Computed values

When niobium carbide (NbC) (Fm-3m) (in tension along [100], other stresses relaxed) is calculated with r2SCAN (remark: past the first instability in r2SCAN), the Nb-C bond length (most elongated bond of this type) under a tensile strain of 7.5% is 2.409 Å, the Nb-C bond length (most elongated bond of this type) under a tensile strain of 10% is 2.465 Å, the Nb-C bond length (most elongated bond of this type) under a tensile strain of 12.5% is 2.521 Å, the Nb-C bond length (most elongated bond of this type) under a tensile strain of 15% is 2.577 Å, the Nb-C bond length (most elongated bond of this type) under a tensile strain of 17.5% is 2.633 Å and the Nb-C bond length (most elongated bond of this type) under a tensile strain of 20% is 2.689 Å.
When ZrO<sub>2</sub>:La (Pca2₁, 6.25% cation-site substitution, 1.56% of O sites vacant for charge balance) ((001) film at -2% biaxial strain, one quasi-random Zr30La2O63 cell, uniform polarization reversal with oxygen crossing the cation planes, through Pbcm) is calculated with r2SCAN+rVV10, the mean anion displacement relative to the cations is 0.688 Å and the effective charge of an anion over its travel is -1.97 e.
When an In atom (with a share of the trapped electrons; neighbours O at 2.16, 2.23 and 2.29 Å; nearest metal Zn at 2.89 Å; 2.73 Å from the defect) at interstitial H (charge -1; as a hydroxyl; nearest metals Zn at 2.5 Å, Zn at 2.6 Å, Ga at 2.7 Å, In at 2.7 Å and In at 2.8 Å) in In-Ga-Zn oxide (amorphous, 5:1:6 metal atomic ratio) is calculated with LAK on r2SCAN geometries (remark: such values missed their lab check, which had only other elements; a learned potential made the glass; it may ionize in a larger cell; metals trap two of the electrons, and in HSE06 such forms are almost never as stable as charge +1; includes a lasting rearrangement of the glass; the sign means little, as η is near 1), the nuclear quadrupole interaction constant C_Q(¹¹⁵In) is 245 MHz and the EFG tensor asymmetry is 0.94.
When the gas-phase ion-pair formation e⁻ + MoO2(NH2)(iPr-amd) → MoO2(iPr-amd)⁺ + NH2⁻ + e⁻ (iPr-amd: N,N'-diisopropylacetamidinato) is calculated with PBE0-D3(BJ)//ωB97X-D3(BJ) (remark: not checked against measurements), the thermodynamic threshold energy at 0 K is 9.20 eV.
We ran DD-PBE0 on HSE06 geometries on the B–C complex (BN–CN) in h-BN (P6<sub>3</sub>/mmc) (at the measured lattice, charge 0, spin 1/2, about C1 symmetry, nucleus: B with 3 B at 1.59 to 1.76 Å and 1 C at 1.87 Å, part of the defect and with the most spin) and found that its isotropic ¹¹B hyperfine coupling constant is 15.5 MHz, its A<sub>dip</sub>(¹¹B) (A∥ = A<sub>iso</sub> + 2A_dip) is 27.2 MHz, its C<sub>Q</sub>(¹¹B) is -3.77 MHz and its integrated spin magnetization in the atom's Voronoi volume is 0.393 electrons.
We ran harmonic transition-state theory on rev-vdW-DF2 on bond scission in SiBr<sub>2</sub>I<sub>2</sub>* yielding SiBr<sub>2</sub>I* + I* on Si-terminated TiSi(210) (axes chosen so that b < c < a) (remark: this method missed its lab check on barriers; an adsorbate has partly split; it probably has a faster way to split; no saddle, as the path falls straight to the products; further bonds break past the saddle) and found that its log10 k<sub>fwd</sub> (s⁻¹) at 200 °C is 12.0, its log10 k<sub>fwd</sub> (s⁻¹) at 300 °C is 12.1 and its log10 k<sub>fwd</sub> (s⁻¹) at 400 °C is 12.1.
When the La–P complex (LaZr–PSi) in ZrSiO<sub>4</sub> (I4<sub>1</sub>/amd) (charge -2) is calculated with r2SCAN (remark: such values missed their lab check; the frozen core may make Si's shifts 10 to 20% too large), the ΔE<sub>B</sub>(Si 2p) w.r.t. perfect bulk (initial-state approx., 1 atom, 3.1 Å from defect center) is -0.40 eV.
We ran PBEsol ΔSCF on r2SCAN+rVV10 geometries on a Cl atom (bonded to Ta, and to 2 Mo of the surface; one of 2 alike) of intact adsorbed TaCl5 on p(2×1)-O/Mo(110) (0.5 ML, threefold hollow) (coverage 0.89 per nm²) (remark: not checked against measurements; at best metastable, as a reacted form is lower) and found that its ΔE<sub>B</sub>(Cl 2p3/2) + Φ(adsorbate-free surface), relative to the average over 5 Cl bonded to Ta in gaseous TaCl<sub>5</sub> is -1.87 eV.
We ran r2SCAN with HSE06 band edges on a Cr-for-In substitution (CrIn) in indium aluminum phosphide (InAl<sub>3</sub>P<sub>4</sub>) (P-43m) (an ordered alloy) (remark: such peaks were too low in GaN; this method missed its lab check on levels) and found that its vertical emission energy for radiative hole capture by the -1 state is 1.33 eV.
When Se on F's site in α-AlF3 (R-3c) is calculated with DD-RSH-CAM (remark: this method missed its lab check), the lowest stable charge state q is -1 e.
When Pt on Si's site in 3C-SiC (F-43m) (net spin 1 μB at charge +1 and 2 μB at charge 0) is calculated with r2SCAN (remark: the spin is unsure; such values missed their lab check), the photoluminescence linewidth at 0 K for recombination of a valence-band hole with the defect in charge state 0 is 0.32 eV.
When vacancy-mediated migration of Li in intermetallic OsAl (Pm-3m) (on Al's site, paired with a vacancy of Al) is calculated with RPBE on r2SCAN geometries (remark: not checked against measurements; a lower, disordered structure isn't counted; a lower path may be missing; activation energies built on it missed their lab check), the activation energy for migration in three dimensions is 3.13 eV and the energy of the highest solute–vacancy exchange transition state above the lowest-energy solute–vacancy pair is 3.13 eV.
When Os on Mg's site in MgO (Fm-3m) (net spin 0 μB at charge 0 and 1 μB at charge -1) is calculated with HISS (remark: such values missed their lab check), the energy released on relaxing charge state 0 from the equilibrium geometry of charge state -1 to its own is 1.95 eV, the Huang–Rhys factor on the q = 0 potential energy surface, starting from the q = -1 structure is 31, the effective harmonic phonon energy of the q = 0 potential energy curve in the 0/-1 configuration coordinate diagram is 58 meV, the effective harmonic phonon energy of the q = -1 potential energy curve in the 0/-1 configuration coordinate diagram is 55 meV and the photoluminescence linewidth at 0 K for recombination of a valence-band hole with the defect in charge state -1 is 0.79 eV.
We ran ωB97M-V//ωB97X-D3(BJ) on gaseous NbH(CO)4 and found that its spin-splitting energy E(S = 1) − E(S = 0) is 25.7 kJ mol⁻¹.
We ran HISS on B on Al's site next to a vacancy of N in wurtzite AlN (P63mc) (net spin 1 μB at charge -2 and 0 μB at charge -3, in a metastable form at charge -2) (remark: it has rearranged away from the named sites; one charge is never the lowest (negative U); the same atoms are lower as another defect; this method missed its lab check) and found that its (2−/3−) CTL above the VBM is 5.54 eV and its (2−/3−) CTL below the CBM is 1.07 eV.
When a Co-for-Sr substitution (CoSr) in cubic SrTiO<sub>3</sub> (with the pure elements as reservoirs) is calculated with r2SCAN with HSE06 band edges (remark: not checked against measurements), the midgap formation energy is 6.15 eV and the equilibrium charge state for a mid-gap Fermi level is 0.00 e.